First-principles data

1. transition state of the gas-phase silylation Rh(acac)(cod) + SiHCl3 → Rh(SiCl3)(cod) + Hacac, singlet path, step 2 of 2; Hacac: acetylacetone (enol), acac: acetylacetonate, cod: 1,5-cyclooctadiene: ωB97X-D3(BJ) r(H–O) for the bond made in the reaction 1.83 Å, Mayer bond order (MBO) of the H–O bond created during the reaction 0.05
2. the reactant complex of the gas-phase reaction Hf(CH3CH(CH3)O)4 + SiH3NHSiH3 → Hf(CH3CH(CH3)O)3(N(SiH3)2) + CH3CH(CH3)OH, singlet; second reactant: a molecular model of an imide bridge; surface modeled: silicon nitride: ωB97X-D3(BJ) r(H–O) for the bond made in the reaction 2.51 Å, Mayer bond order (MBO) of the H–O bond created during the reaction 0.00
3. transition state of the gas-phase addition W((CH3)3CN)2(N(CH3)2)2 + H2O → W((CH3)3CNH)((CH3)3CN)(N(CH3)2)2(OH), on the singlet potential energy surface: ωB97X-D3(BJ) breaking hydrogen–oxygen bond distance 1.21 Å, MBO(H–O) for the breaking bond 0.53, forming W–O bond length 2.38 Å, Mayer's bond order for the nascent tungsten-oxygen bond 0.39, forming H–N bond length 1.29 Å, Mayer's bond order for the nascent hydrogen-nitrogen bond 0.40
4. pre-reaction complex of the gas-phase protolysis Ta(CH3O)3(NH2)2 + NH3 → Ta(CH3O)2(NH2)3 + CH3OH, multiplicity = 1: ωB97X-D3(BJ) r(H–O) for the bond made in the reaction 2.51 Å, Mayer bond order (MBO) of the H–O bond created during the reaction 0.00